Relaxed structures from a DFT study of interstitial F near the interface of amorphous SiO2 on amorphous InGaZnO4

They can include metastable forms and reference structures, such as a clean host or a free molecule. Learned potentials proposed many of the starting structures, and made any amorphous part.

A periodic cell (FGa20In20O150Si35Zn20, charge -1), relaxed in r2SCAN:
246
Lattice="11 0 0 0 11 0 0 0 26.3236" pbc="T T T"
O 7.415 9.449 0
O 4.756 10.274 0.03
O 6.844 4.454 0.172
Si 9.864 10.525 0.285
F 0.022 0.632 0.394
O 6.531 1.825 0.372
O 4.542 3.784 0.547
O 1.509 7.462 0.453
Zn 8.573 2.299 0.73
Ga 6.656 10.995 0.713
O 2.171 2.477 0.751
Zn 0.242 5.945 0.778
O 8.638 0.395 0.905
In 5.306 5.784 0.946
O 9.336 6.412 0.901
O 2.186 10.322 0.865
O 10.246 9.248 1.193
O 6.132 7.617 1.422
In 8.286 8.089 1.404
Ga 1.093 8.742 1.863
Zn 2.941 3.866 1.991
In 2.001 0.957 2.233
O 9.021 3.363 2.246
O 1.007 4.722 2.182
Zn 4.93 9.089 2.484
O 6.199 10.66 2.465
O 4.267 5.312 2.725
O 2.954 8.364 2.736
Ga 10.715 3.554 2.892
O 0.261 7.445 3.039
O 0.398 1.908 3.211
O 6.025 2.734 3.186
O 0.923 10.184 3.204
O 3.644 10.879 3.283
O 8.252 8.561 3.438
O 3.104 2.529 3.463
Zn 7.901 2.508 3.557
Ga 5.542 4.4 3.775
Zn 3.777 6.931 3.8
Zn 7.578 10.3 3.846
O 7.017 5.484 3.87
Zn 0.904 5.844 3.924
In 5.161 1.043 4.003
Ga 2.496 9.685 4.053
O 8.648 0.862 4.255
O 5.233 8.166 4.326
O 10.451 4.472 4.541
Zn 6.961 7.352 4.559
In 10.029 8.109 4.564
In 10.75 0.564 4.669
O 2.499 6.095 4.981
Ga 2.664 2.176 5.213
In 8.45 4.934 5.34
O 6.339 10.82 5.32
O 1.791 0.58 5.453
O 4.809 4.495 5.464
O 7.378 3.121 5.605
O 8.609 6.974 5.654
O 2.698 8.97 5.692
O 10.366 9.792 5.661
O 4.357 1.797 5.908
Zn 5.21 9.239 6.01
O 0.23 7.009 6.052
O 10.177 1.822 6.334
O 1.946 3.518 6.346
Zn 10.921 3.618 6.35
Ga 3.241 4.945 6.335
In 8.005 1.174 6.365
Ga 1.951 7.478 6.487
Ga 5.736 3.476 6.74
O 6.284 7.927 7.078
In 2.105 10.455 7.234
O 9.489 4.793 7.267
O 3.078 6.369 7.468
Ga 10.089 6.615 7.469
O 6.221 1.804 7.623
Zn 10.09 9.782 7.561
O 4.329 10.116 7.565
Ga 4.591 0.939 7.676
O 6.646 4.889 7.674
O 8.212 10.55 7.676
O 4.082 3.861 7.918
Ga 7.582 8.831 7.957
O 1.623 8.589 8.147
O 9.279 8.084 8.244
O 2.828 1.228 8.253
Zn 10.426 1.611 8.34
Ga 2.44 3.009 8.426
Zn 5.726 6.595 8.404
O 0.379 10.939 8.408
O 8.575 2.228 8.493
Ga 8.025 4.025 8.594
O 0.6 3.22 8.771
O 0.42 6.123 8.757
Ga 6.934 1.433 9.404
In 2.319 6.957 9.399
O 4.376 7.626 9.53
O 5.124 0.685 9.697
Ga 10.814 4.658 9.66
O 6.902 9.031 9.684
In 4.823 9.596 9.744
Zn 4.889 4.085 9.834
O 6.679 3.275 9.927
O 8.979 4.921 9.928
Zn 0.958 9.647 9.933
O 3.165 3.039 10.245
O 6.283 6.069 10.438
O 3.495 5.554 10.59
O 2.877 10.116 10.732
O 10.357 10.354 10.824
O 7.731 0.704 10.917
In 3.173 1.122 10.931
In 8.421 9.631 10.928
O 1.39 8.02 11.072
Ga 7.945 5.859 11.207
O 0.557 4.988 11.327
Ga 4.781 6.734 11.322
O 9.792 2.562 11.419
Zn 2.385 4.259 11.525
O 8.98 7.311 11.667
Ga 10.589 0.928 11.784
In 7.753 2.709 11.794
O 1.292 1.613 11.941
O 4.766 8.498 12.061
In 0.147 6.925 12.335
O 5.722 2.543 12.355
Zn 10.599 3.861 12.623
O 7.623 4.681 12.598
In 2.692 8.96 12.704
O 7.581 9.468 12.838
O 3.609 1.129 13.031
O 4.565 5.731 13.093
O 9.928 0.084 13.362
O 2.183 6.887 13.38
Si 5.109 1.556 13.524
O 2.444 4.183 13.463
Ga 5.749 9.217 13.53
O 5.929 0.15 13.625
Zn 7.906 0.246 13.596
O 10.243 5.526 13.649
Zn 8.508 7.896 13.564
O 10.406 8.416 13.677
O 1.364 10.191 13.763
In 5.957 4.234 13.892
Si 3.103 5.641 13.893
In 1.9 2.025 13.968
O 8.208 2.12 13.984
O 10.855 2.699 14.15
Si 10.819 9.918 14.119
O 6.616 7.782 14.425
O 4.05 9.257 14.502
O 5.088 2.543 14.779
Si 9.448 2.563 14.957
Si 9.736 5.469 15.181
O 8.629 6.665 15.4
O 9.06 4.043 15.512
O 6.336 5.313 15.543
O 3.379 5.683 15.49
Si 6.973 6.748 15.633
O 10.311 10.058 15.673
O 2.091 2.04 15.954
Si 4.021 9.736 16.067
O 9.676 1.571 16.209
O 10.995 5.694 16.151
O 5.335 10.66 16.242
O 2.708 10.548 16.529
O 7.853 10.779 16.514
Si 9.459 0.029 16.642
Si 3.549 5.153 17.014
Si 2.439 1.046 17.143
O 4.363 3.782 17.057
O 6.629 7.408 17.067
O 4.209 8.504 17.083
Si 6.456 0.229 17.234
O 6.285 1.832 17.381
O 2.053 4.968 17.636
Si 0.531 5.511 17.649
Si 4.939 2.573 17.932
Si 5.226 7.535 17.878
O 3.759 1.466 18.013
O 4.402 6.155 17.97
O 1.229 1.008 18.223
O 9.916 10.778 18.162
O 0.501 6.996 18.305
O 10.553 4.535 18.504
O 6.329 10.586 18.713
Si 10.884 0.733 19.049
O 10.005 2.072 19.325
O 5.675 8.123 19.329
O 5.356 3.149 19.398
O 2.517 8.109 19.643
Si 10.306 3.582 19.792
Si 1.075 7.375 19.752
Si 5.772 9.654 19.902
O 3.114 4.078 20.346
O 0.246 0.019 20.443
O 4.244 9.977 20.369
O 0.065 8.378 20.52
Si 4.689 3.917 20.639
O 1.258 6.015 20.598
O 0.655 3.475 20.666
O 9.129 4.178 20.759
O 5.255 5.423 20.863
Si 3.242 8.832 20.911
Si 1.76 4.557 21.061
O 6.676 9.869 21.213
Si 0.496 9.714 21.349
O 3.996 7.673 21.768
O 2.063 9.55 21.76
O 4.915 3.085 22.004
Si 4.995 6.444 22.094
Si 8.79 4.056 22.344
O 6.463 7.019 22.443
O 7.492 3.123 22.542
O 1.946 4.617 22.648
O 10.643 9.836 22.686
O 5.989 0.916 22.844
Si 6.606 10.415 22.763
Si 6.054 2.51 22.995
O 10.106 3.505 23.098
O 8.502 5.496 23.106
O 8.162 10.642 23.188
O 4.347 5.58 23.333
Si 7.728 6.914 23.42
O 8.807 8.113 23.364
Si 9.343 9.642 23.599
O 5.822 9.397 23.698
Si 2.891 5.04 23.87
O 5.733 2.995 24.508
O 2.209 6.35 24.564
Si 10.506 3.456 24.678
O 0.718 2.409 24.835
O 2.939 3.7 24.796
O 7.226 6.776 24.962
O 2.804 9.063 25.038
O 2.921 0.891 25.15
O 9.844 10.038 25.076
O 10.76 4.931 25.347
O 9.08 3.079 25.399
Si 2.224 2.363 25.457
In 5.778 8.473 25.526
Si 2.64 7.525 25.598
In 8.601 5.236 25.743
Si 3.175 10.437 25.906
O 4.177 7.116 26.019
Si 5.843 3.179 26.118

A periodic cell (FGa20In20O150Si35Zn20, charge +1), relaxed in r2SCAN:
246
Lattice="11 0 0 0 11 0 0 0 26.3236" pbc="T T T"
Si 9.373 10.056 0.097
O 7.687 9.97 0.172
O 9.853 0.531 0.383
O 6.846 1.903 0.397
O 1.517 7.742 0.369
O 4.727 3.681 0.542
Zn 8.948 2.137 0.588
Ga 6.37 0.178 0.735
O 9.61 6.154 0.737
O 2.17 2.593 0.758
O 2.292 10.573 0.774
In 5.407 5.82 0.867
O 6.678 7.457 1.109
O 10.018 9.03 1.21
F 1.403 5.187 1.324
In 8.661 7.526 1.9
Zn 3.385 3.638 1.974
Ga 0.859 8.636 1.99
In 1.891 0.998 2.192
O 8.969 3.222 2.196
O 6.088 10.769 2.482
O 1.141 4.583 2.641
O 4.366 5.357 2.643
O 2.629 8.373 2.842
Zn 4.675 9.338 2.752
Ga 10.532 3.51 3.022
O 10.86 7.386 3.12
O 0.748 10.22 3.125
O 5.946 2.81 3.156
O 0.402 1.957 3.324
O 3.543 10.839 3.342
O 3.137 2.419 3.465
Zn 7.799 2.427 3.507
Zn 3.63 6.921 3.709
O 8.135 8.5 3.675
Ga 5.604 4.5 3.807
Zn 7.41 10.256 3.883
In 5.034 1.142 4.037
O 7.064 5.596 3.954
Zn 0.663 5.936 4.235
O 5.117 8.135 4.243
Ga 2.255 9.794 4.154
O 8.566 0.787 4.254
O 10.302 4.465 4.603
In 10.655 0.562 4.702
In 9.898 8.183 4.829
Zn 6.821 7.373 4.896
O 2.439 6.115 4.973
Ga 2.582 2.175 5.226
O 6.141 10.806 5.282
O 1.768 0.528 5.399
O 4.777 4.546 5.45
In 8.317 4.904 5.533
O 7.271 3.069 5.551
O 2.696 8.981 5.713
O 10.654 9.784 5.791
O 4.292 1.87 5.943
O 8.596 6.938 5.906
Zn 4.998 9.253 5.99
O 0.214 6.959 6.086
O 1.877 3.547 6.272
Ga 3.185 4.96 6.315
In 7.946 1.2 6.399
O 10.12 1.802 6.351
Zn 10.879 3.59 6.462
Ga 1.931 7.507 6.538
Ga 5.617 3.433 6.738
O 6.213 7.895 6.949
O 9.468 4.742 7.339
In 2.008 10.45 7.267
O 8.217 10.415 7.398
O 3.058 6.37 7.471
Ga 10.025 6.594 7.528
O 6.152 1.767 7.636
O 6.643 4.855 7.595
O 4.245 10.102 7.608
Ga 4.515 0.916 7.71
Zn 10.075 9.766 7.675
O 4.02 3.875 7.911
Ga 7.527 8.782 7.898
O 2.742 1.248 8.174
O 1.557 8.575 8.158
O 9.231 8.078 8.312
Zn 10.354 1.599 8.414
Zn 5.653 6.571 8.37
O 8.495 2.185 8.476
Ga 2.403 3.009 8.47
O 0.338 10.954 8.492
Ga 7.953 3.99 8.648
O 0.552 3.226 8.727
O 0.391 6.109 8.766
Ga 6.803 1.446 9.448
In 2.288 6.945 9.42
O 4.352 7.609 9.507
O 6.858 9.097 9.6
O 5.013 0.696 9.713
Ga 10.775 4.649 9.67
In 4.77 9.584 9.792
O 6.613 3.283 9.931
Zn 4.829 4.082 9.88
O 8.944 4.89 9.942
Zn 0.925 9.649 10.028
O 3.117 3.012 10.255
O 6.277 6.076 10.404
O 3.483 5.532 10.588
O 2.838 10.103 10.758
O 7.659 0.679 10.873
In 8.359 9.615 10.942
O 10.303 10.338 10.87
In 3.136 1.109 11.013
O 1.377 7.99 11.085
Ga 7.92 5.837 11.226
O 0.535 4.963 11.325
Ga 4.781 6.713 11.322
O 9.76 2.511 11.415
Zn 2.358 4.252 11.546
O 8.947 7.301 11.665
Ga 10.569 0.896 11.856
In 7.732 2.631 11.852
O 1.267 1.604 11.978
O 4.777 8.497 12.029
O 5.692 2.503 12.35
In 0.136 6.905 12.357
Zn 10.556 3.837 12.61
O 7.598 4.632 12.585
In 2.701 8.923 12.743
O 7.587 9.474 12.869
O 3.594 1.103 13.083
O 4.576 5.719 13.073
O 9.918 0.057 13.431
O 2.192 6.861 13.387
Si 5.104 1.532 13.547
O 2.461 4.166 13.471
Ga 5.762 9.191 13.53
O 10.221 5.501 13.635
Zn 8.51 7.879 13.57
O 5.93 0.132 13.652
O 10.406 8.39 13.698
O 1.366 10.162 13.748
Zn 7.906 0.191 13.818
In 5.956 4.219 13.912
Si 3.124 5.622 13.899
In 1.895 2.039 14.011
O 8.213 2.106 14.026
O 10.852 2.694 14.137
Si 10.836 9.885 14.152
O 6.621 7.728 14.393
O 4.079 9.209 14.497
O 5.101 2.53 14.792
Si 9.467 2.562 14.983
Si 9.76 5.467 15.187
O 8.65 6.658 15.403
O 9.097 4.041 15.545
O 3.443 5.644 15.484
O 6.367 5.283 15.557
Si 6.994 6.724 15.627
O 10.384 10.03 15.719
O 2.082 2.027 15.992
O 0.049 5.72 16.111
Si 4.054 9.693 16.065
O 9.738 1.561 16.217
O 5.383 10.595 16.253
O 7.901 10.789 16.403
O 2.742 10.522 16.477
Si 9.508 0.02 16.646
Si 3.6 5.118 17.016
O 6.653 7.412 17.044
Si 2.464 0.995 17.14
O 4.398 3.739 17.083
O 4.221 8.462 17.083
Si 6.519 0.189 17.211
O 6.315 1.784 17.389
O 2.095 4.959 17.616
Si 0.592 5.55 17.612
Si 4.962 2.515 17.943
Si 5.258 7.508 17.871
O 3.789 1.402 18.001
O 4.453 6.119 17.971
O 1.271 0.887 18.229
O 9.888 10.791 18.189
O 0.601 7.042 18.253
O 10.589 4.606 18.472
O 6.509 10.517 18.684
Si 10.907 0.727 19.047
O 10.11 2.118 19.261
O 5.729 8.086 19.32
O 5.35 3.059 19.433
O 2.624 8.21 19.553
Si 10.329 3.634 19.734
Si 1.203 7.438 19.683
Si 5.907 9.616 19.875
O 4.398 10.021 20.33
O 3.076 3.928 20.4
O 0.218 0.064 20.48
O 1.459 6.09 20.527
O 0.198 8.421 20.485
O 9.06 4.142 20.635
O 0.597 3.63 20.723
Si 4.657 3.816 20.663
Si 3.35 8.904 20.832
O 5.164 5.347 20.857
Si 1.794 4.62 21.07
O 6.799 9.779 21.209
Si 0.614 9.754 21.321
O 4.038 7.712 21.712
O 2.196 9.662 21.675
O 4.902 3.002 22.044
Si 5.004 6.455 22.018
Si 8.769 3.947 22.209
O 6.505 6.981 22.255
O 7.489 3.012 22.45
O 1.993 4.783 22.668
O 10.852 9.795 22.73
Si 6.779 10.343 22.744
O 6.075 0.799 22.834
O 8.929 8.006 22.831
O 10.075 3.336 22.942
Si 6.082 2.396 22.956
O 8.476 5.378 22.994
Si 7.82 6.886 23.14
O 8.35 10.574 23.136
O 4.416 5.69 23.36
Si 9.459 9.439 23.414
O 6.101 9.314 23.766
Si 2.95 5.197 23.884
O 5.824 2.845 24.5
Si 10.587 3.507 24.468
O 2.346 6.523 24.666
O 7.481 6.922 24.739
O 0.815 2.515 24.789
O 10.825 5.096 24.801
O 2.994 3.902 24.871
O 2.953 9.254 24.994
O 9.736 9.336 25.006
O 3.091 1.11 25.098
O 9.251 3.233 25.378
Si 2.303 2.522 25.453
In 8.642 5.282 25.488
Si 2.804 7.763 25.638
In 6.216 8.502 25.61
Si 3.281 10.642 25.833
Si 6.035 3.178 26.059
Zn 0.304 6.36 26.143
O 4.303 7.367 26.194
O 6.89 4.563 26.279
O 4.886 10.415 26.251

A periodic cell (FGa20In20O150Si35Zn20, charge +1), relaxed in r2SCAN:
246
Lattice="11 0 0 0 11 0 0 0 26.3236" pbc="T T T"
O 7.023 4.55 0.047
Si 9.257 10.047 0.008
O 9.652 0.555 0.133
O 7.577 9.953 0.163
O 4.709 10.269 0.18
O 6.738 1.908 0.455
O 4.756 3.883 0.545
Zn 0.528 5.772 0.612
O 1.606 7.469 0.551
Ga 6.273 0.184 0.736
Zn 9.043 2.191 0.744
O 2.604 2.412 0.684
O 2.026 10.406 0.792
In 5.54 5.829 0.973
O 9.623 6.051 0.998
O 6.759 7.486 1.161
O 10.011 9.142 1.16
F 0.174 2.262 1.398
Ga 0.967 8.839 1.842
Zn 3.116 3.91 1.921
In 8.735 7.614 1.919
In 1.841 1.099 2.15
O 1.147 4.739 2.221
O 9.053 3.208 2.379
O 6.059 10.837 2.517
Zn 4.568 9.464 2.627
O 4.339 5.48 2.686
Ga 10.806 3.535 2.884
O 2.685 8.539 2.856
O 10.97 7.572 3.07
O 0.721 10.392 3.141
O 6.014 2.902 3.205
O 3.471 0.001 3.288
O 3.228 2.615 3.422
Zn 7.829 2.494 3.598
Zn 3.656 7.054 3.72
O 8.186 8.595 3.696
Ga 5.543 4.565 3.805
Zn 0.814 5.951 3.823
O 0.714 2.208 3.872
O 7.02 5.671 3.93
Zn 7.366 10.31 3.887
In 4.978 1.278 3.987
O 5.147 8.289 4.216
Ga 2.233 9.935 4.184
O 8.569 0.816 4.31
O 10.386 4.597 4.499
In 10.661 0.607 4.743
Zn 6.832 7.443 4.848
In 9.973 8.196 4.808
O 2.412 6.175 4.925
Ga 2.4 2.26 5.056
In 8.432 4.973 5.344
O 6.124 10.942 5.288
O 1.823 0.509 5.469
O 4.785 4.658 5.477
O 7.308 3.176 5.625
O 2.698 9.006 5.7
O 10.653 9.824 5.812
O 4.192 1.96 5.896
O 8.587 6.993 5.876
Zn 4.987 9.32 5.936
O 0.187 7.023 6.128
O 1.864 3.573 6.335
Zn 10.868 3.684 6.269
Ga 3.148 4.992 6.271
In 7.899 1.249 6.41
O 10.102 1.872 6.387
Ga 1.911 7.519 6.457
Ga 5.623 3.538 6.738
O 6.195 7.956 6.91
O 9.435 4.777 7.293
In 2.023 10.476 7.29
O 3.023 6.408 7.434
O 8.191 10.475 7.433
Ga 4.478 1.004 7.546
Ga 10.001 6.626 7.521
O 6.11 1.842 7.639
O 4.281 10.171 7.56
O 6.573 4.922 7.697
Zn 10.051 9.81 7.66
O 4.01 3.925 7.907
Ga 7.513 8.817 7.863
O 1.56 8.637 8.197
O 2.767 1.254 8.272
Zn 5.619 6.61 8.32
O 9.208 8.12 8.319
Zn 10.356 1.684 8.373
Ga 2.389 3.046 8.412
O 0.309 0.01 8.5
O 8.477 2.216 8.489
Ga 7.965 4.04 8.591
O 0.558 3.233 8.795
O 0.357 6.153 8.789
In 2.278 6.962 9.381
Ga 6.774 1.466 9.451
O 4.35 7.638 9.472
O 6.845 9.094 9.578
Ga 10.771 4.67 9.668
In 4.765 9.615 9.733
O 5.046 0.693 9.76
Zn 4.84 4.132 9.812
O 6.624 3.297 9.95
O 8.934 4.899 9.939
Zn 0.923 9.629 9.969
O 3.137 3.065 10.232
O 6.254 6.091 10.428
O 3.452 5.588 10.577
O 2.819 10.112 10.717
O 10.314 10.318 10.828
O 7.697 0.696 10.885
In 3.135 1.131 10.897
In 8.379 9.553 10.879
O 1.364 8.012 11.08
Ga 7.907 5.864 11.201
O 0.525 4.98 11.333
Ga 4.76 6.741 11.309
O 9.794 2.529 11.396
Zn 2.362 4.271 11.515
O 8.94 7.327 11.649
Ga 10.585 0.896 11.793
In 7.772 2.709 11.799
O 1.277 1.596 11.935
O 4.753 8.509 12.026
O 5.745 2.517 12.366
In 0.147 6.905 12.358
Zn 10.602 3.837 12.623
O 7.616 4.674 12.588
In 2.689 8.954 12.709
O 7.565 9.469 12.812
O 3.61 1.097 12.997
O 4.553 5.72 13.064
O 9.903 0.049 13.355
O 2.432 4.17 13.446
O 2.181 6.875 13.379
Si 5.099 1.518 13.506
Ga 5.736 9.188 13.523
Zn 7.904 0.22 13.628
O 10.243 5.501 13.648
Zn 8.503 7.892 13.563
O 5.932 0.127 13.652
O 10.392 8.399 13.673
O 1.348 10.188 13.728
In 5.95 4.246 13.87
Si 3.1 5.622 13.888
In 1.905 2.008 13.959
O 8.208 2.096 13.979
O 10.846 2.663 14.127
Si 10.817 9.898 14.121
O 6.636 7.742 14.374
O 4.062 9.217 14.491
O 5.062 2.547 14.734
Si 9.449 2.54 14.961
Si 9.751 5.447 15.192
O 8.644 6.649 15.389
O 9.061 4.022 15.501
O 6.35 5.293 15.525
O 3.414 5.636 15.473
Si 6.99 6.728 15.616
O 10.345 10.045 15.673
O 2.123 2.014 15.935
Si 4.036 9.682 16.069
O 9.691 1.548 16.204
O 0.012 5.657 16.155
O 5.37 10.572 16.259
O 2.725 10.515 16.48
O 7.883 10.744 16.466
Si 9.482 0.005 16.646
O 4.408 3.73 17.041
Si 3.588 5.101 17.003
O 6.63 7.412 17.026
Si 2.462 1.001 17.12
O 4.19 8.439 17.072
Si 6.497 0.171 17.231
O 6.301 1.774 17.346
O 2.093 4.914 17.614
Si 0.577 5.476 17.652
Si 4.965 2.516 17.924
Si 5.238 7.498 17.866
O 3.782 1.411 17.985
O 4.446 6.1 17.953
O 1.25 0.944 18.184
O 9.923 10.75 18.166
O 0.567 6.963 18.296
O 10.609 4.501 18.514
O 6.44 10.544 18.722
Si 10.925 0.683 19.044
O 10.083 2.037 19.325
O 5.716 8.085 19.304
O 5.376 3.064 19.396
O 2.6 8.089 19.603
Si 1.167 7.341 19.735
Si 10.377 3.543 19.799
Si 5.84 9.611 19.892
O 4.311 9.97 20.308
O 0.306 10.972 20.432
O 3.158 3.929 20.473
O 0.172 8.337 20.53
O 1.395 5.976 20.557
O 0.697 3.47 20.716
Si 4.75 3.824 20.663
O 9.178 4.096 20.759
O 5.263 5.357 20.808
Si 3.331 8.814 20.864
Si 1.821 4.532 21.118
Si 0.612 9.681 21.339
O 6.685 9.769 21.251
O 4.091 7.66 21.728
O 2.18 9.542 21.733
O 5.08 3.02 22.023
Si 5.05 6.395 22.029
Si 8.903 3.904 22.342
O 6.532 6.913 22.363
O 7.652 2.927 22.569
O 1.97 4.721 22.712
O 10.813 9.8 22.719
O 8.931 7.959 22.777
Si 6.722 10.329 22.79
O 6.077 0.809 22.924
Si 6.186 2.408 23.023
O 10.241 3.385 23.085
O 8.566 5.338 23.096
O 8.31 10.524 23.1
Si 7.875 6.827 23.206
O 4.437 5.56 23.302
Si 9.419 9.394 23.376
O 6.035 9.327 23.836
Si 3.02 5.008 23.893
O 5.885 2.919 24.535
Si 10.676 3.425 24.653
O 3.135 3.6 24.699
O 2.475 6.238 24.819
O 7.586 6.914 24.811
O 0.866 2.374 24.916
O 3.014 0.805 25.048
O 9.626 9.255 24.969
O 2.87 9.015 25.096
O 10.988 4.952 25.182
Si 2.416 2.307 25.401
O 9.259 3.189 25.445
In 8.791 5.301 25.615
In 6.209 8.433 25.64
Si 2.821 7.516 25.755
Si 3.136 10.415 25.908
Si 6.054 3.247 26.11
O 4.378 7.285 26.256

A periodic cell (FGa20In20O150Si35Zn20, net moment 1 μB), relaxed in r2SCAN:
246
Lattice="11 0 0 0 11 0 0 0 26.3236" pbc="T T T"
O 9.634 0.569 0.048
Si 9.256 10.06 -0.001
O 7.01 4.561 0.054
O 4.715 10.285 0.141
O 7.573 9.954 0.167
O 6.712 1.917 0.45
O 4.737 3.9 0.534
O 1.6 7.48 0.545
Zn 0.52 5.779 0.606
Ga 6.269 0.191 0.731
Zn 9.063 2.191 0.728
O 2.592 2.418 0.675
O 2.038 10.417 0.791
In 5.53 5.838 0.982
O 9.623 6.083 0.991
O 6.755 7.491 1.159
O 10.009 9.168 1.162
F 0.17 2.23 1.407
Ga 0.961 8.846 1.846
Zn 3.107 3.916 1.915
In 8.733 7.636 1.915
In 1.855 1.103 2.157
O 1.137 4.74 2.213
O 9.055 3.238 2.348
O 6.051 10.839 2.509
O 4.328 5.481 2.689
Zn 4.573 9.459 2.656
Ga 10.795 3.537 2.877
O 2.674 8.539 2.856
O 10.962 7.579 3.07
O 0.72 10.4 3.136
O 6.006 2.904 3.2
O 3.471 10.998 3.301
O 3.217 2.612 3.411
Zn 7.83 2.499 3.551
Zn 3.644 7.056 3.727
O 8.173 8.595 3.697
Ga 5.536 4.564 3.806
Zn 0.802 5.954 3.818
O 0.705 2.22 3.878
O 7.009 5.671 3.925
Zn 7.37 10.323 3.876
In 4.976 1.281 3.992
O 5.133 8.285 4.22
Ga 2.225 9.935 4.185
O 8.572 0.83 4.285
O 10.378 4.603 4.495
In 10.649 0.614 4.736
Zn 6.821 7.444 4.847
In 9.958 8.194 4.809
O 2.398 6.171 4.925
Ga 2.386 2.262 5.05
In 8.422 4.971 5.334
O 6.133 10.965 5.292
O 1.805 0.513 5.468
O 4.771 4.66 5.476
O 7.287 3.186 5.629
O 2.668 9.007 5.703
O 10.622 9.831 5.806
O 4.171 1.963 5.889
O 8.582 6.986 5.88
Zn 5.003 9.336 5.937
O 0.176 7.026 6.128
O 1.849 3.575 6.334
Zn 10.852 3.683 6.263
Ga 3.135 4.992 6.273
In 7.867 1.243 6.38
O 10.08 1.876 6.381
Ga 1.896 7.519 6.46
Ga 5.616 3.547 6.739
O 6.187 7.962 6.918
O 9.42 4.776 7.292
In 2.009 10.476 7.286
O 3.005 6.407 7.436
O 8.172 10.492 7.449
Ga 4.457 1.01 7.537
Ga 9.979 6.629 7.51
O 6.088 1.849 7.635
O 4.257 10.179 7.559
O 6.555 4.93 7.706
Zn 10.033 9.82 7.655
O 3.992 3.926 7.904
Ga 7.502 8.825 7.863
O 1.547 8.64 8.204
O 2.749 1.259 8.269
Zn 5.617 6.622 8.327
O 9.197 8.127 8.316
Zn 10.332 1.686 8.363
Ga 2.37 3.048 8.408
O 0.294 0.018 8.491
O 8.455 2.22 8.485
Ga 7.954 4.043 8.584
O 0.541 3.234 8.793
O 0.339 6.158 8.786
Ga 6.762 1.471 9.441
In 2.265 6.962 9.383
O 4.336 7.644 9.474
O 6.827 9.096 9.577
Ga 10.76 4.673 9.664
In 4.746 9.626 9.712
O 5.031 0.702 9.761
Zn 4.822 4.131 9.803
O 6.606 3.302 9.949
O 8.923 4.896 9.938
Zn 0.909 9.629 9.965
O 3.118 3.068 10.229
O 6.254 6.109 10.429
O 3.45 5.589 10.578
O 2.809 10.115 10.717
O 10.299 10.321 10.822
O 7.677 0.702 10.878
In 3.123 1.133 10.892
In 8.357 9.576 10.872
O 1.358 8.012 11.083
Ga 7.904 5.868 11.2
O 0.52 4.984 11.327
Ga 4.753 6.749 11.302
O 9.783 2.531 11.396
Zn 2.354 4.275 11.516
O 8.946 7.321 11.646
Ga 10.571 0.898 11.789
In 7.762 2.709 11.788
O 1.266 1.591 11.935
O 4.74 8.507 12.032
O 5.738 2.526 12.374
In 0.133 6.905 12.351
Zn 10.594 3.836 12.617
O 7.609 4.676 12.584
In 2.681 8.951 12.703
O 7.551 9.47 12.798
O 3.6 1.109 12.996
O 4.548 5.722 13.066
O 9.908 0.054 13.359
O 2.428 4.17 13.449
O 2.173 6.874 13.382
Si 5.09 1.52 13.509
Zn 8.498 7.902 13.547
Ga 5.736 9.192 13.517
Zn 7.896 0.224 13.619
O 10.232 5.501 13.647
O 5.918 0.13 13.655
O 10.39 8.4 13.677
O 1.352 10.182 13.738
In 5.949 4.25 13.867
Si 3.095 5.623 13.886
In 1.892 2.006 13.955
O 8.205 2.103 13.974
O 10.845 2.671 14.134
Si 10.816 9.899 14.118
O 6.637 7.754 14.387
O 4.059 9.216 14.493
O 5.058 2.552 14.737
Si 9.444 2.543 14.957
Si 9.745 5.447 15.189
O 8.644 6.648 15.403
O 9.059 4.022 15.509
O 6.344 5.297 15.524
O 3.408 5.639 15.474
Si 6.991 6.73 15.616
O 10.345 10.044 15.675
O 2.118 2.003 15.934
O 0.015 5.655 16.147
Si 4.035 9.679 16.066
O 9.682 1.549 16.203
O 5.364 10.576 16.264
O 2.724 10.505 16.491
O 7.879 10.741 16.474
Si 9.479 0.005 16.641
O 4.401 3.731 17.042
Si 3.586 5.105 17.001
O 6.636 7.404 17.036
Si 2.46 0.996 17.118
O 4.196 8.438 17.073
Si 6.494 0.172 17.232
O 6.299 1.776 17.348
O 2.092 4.921 17.619
Si 0.574 5.477 17.643
Si 4.96 2.516 17.921
Si 5.241 7.496 17.867
O 3.779 1.41 17.985
O 4.445 6.1 17.956
O 1.254 0.938 18.192
O 9.922 10.75 18.163
O 0.555 6.966 18.287
O 10.607 4.501 18.507
O 6.433 10.547 18.724
Si 10.922 0.681 19.043
O 10.083 2.037 19.32
O 5.713 8.087 19.308
O 5.371 3.064 19.394
O 2.588 8.095 19.593
Si 1.157 7.343 19.726
Si 10.375 3.544 19.792
Si 5.834 9.613 19.893
O 4.303 9.969 20.306
O 0.292 10.971 20.435
O 3.157 3.935 20.474
O 1.389 5.978 20.544
O 0.163 8.337 20.524
O 0.698 3.473 20.706
Si 4.749 3.824 20.663
O 9.174 4.095 20.748
O 5.266 5.356 20.805
Si 3.322 8.812 20.857
Si 1.816 4.537 21.114
O 6.678 9.781 21.25
Si 0.602 9.679 21.34
O 4.076 7.653 21.716
O 2.171 9.54 21.726
O 5.079 3.015 22.019
Si 5.043 6.395 22.025
Si 8.899 3.911 22.334
O 6.519 6.924 22.358
O 7.65 2.927 22.556
O 1.961 4.737 22.704
O 10.809 9.789 22.722
O 8.917 7.961 22.767
Si 6.723 10.335 22.794
O 6.079 0.814 22.934
Si 6.186 2.415 23.026
O 10.241 3.404 23.072
O 8.55 5.346 23.068
O 8.313 10.527 23.093
Si 7.863 6.829 23.202
O 4.429 5.556 23.292
Si 9.411 9.388 23.38
O 6.041 9.325 23.831
Si 3.009 5.017 23.892
O 5.883 2.941 24.529
Si 10.661 3.448 24.65
O 3.118 3.606 24.688
O 2.477 6.255 24.807
O 7.574 6.911 24.804
O 0.847 2.386 24.91
O 2.995 0.815 25.032
O 9.608 9.232 24.97
O 2.864 9.026 25.087
O 10.991 4.967 25.177
Si 2.395 2.314 25.395
O 9.236 3.209 25.42
In 8.784 5.306 25.633
In 6.205 8.442 25.646
Si 2.816 7.53 25.753
Si 3.136 10.428 25.898
Si 6.041 3.261 26.112
O 4.372 7.297 26.256
